At the r2SCAN on HSE06 geometries level, Ba on Hf's site next to F on O's site in monoclinic HfO2 (P21/c) (charge 0, spin 1/2, on the O site with 3 Hf at a mean 2.08 Å, about C1 symmetry, nucleus: Hf with 7 O at 1.98 to 2.36 Å, 2.27 Å from the atom with the most spin) (remark: this charge is never the stable one; the isotropic part lacks core polarization) shows an A_iso(¹⁷⁷Hf) of -19.1 MHz and a dipolar ¹⁷⁷Hf hyperfine coupling constant T (A∥ = a_iso + 2T) of -0.58 MHz.